First-principles data

A C atom (in a molecule with no bond to the surface; bonded to 3 H and C) of intact adsorbed BuNH2 on α-cristobalite SiO$_{2}$(101) surface with 4.9 single silanol groups per nm² (adsorbed at an areal density of 0.61/nm²) was studied in HSE06 ΔSCF on r2SCAN+rVV10 geometries (remark: not checked against measurements), where its core-level C 1s binding-energy shift (relative to C bonded to 3 H and C in gaseous BuNH2) equals -0.30 eV.